Calculated properties

| compound | symmetry | case | theory | remark | axial ⁹¹Zr hyperfine coupling b (A∥ = a + 2b) [MHz] |
|---|---|---|---|---|---|
| monoclinic ZrO2 | P21/c | interstitial O, charge +1, spin 1/2, about C1 symmetry, nucleus: Zr with 8 O at 2.05 to 2.79 Å, 2.79 Å from the atom with the most spin | DD-PBE0 on HSE06 geometries | this charge is never the stable one; the isotropic part lacks core polarization | -2.18 |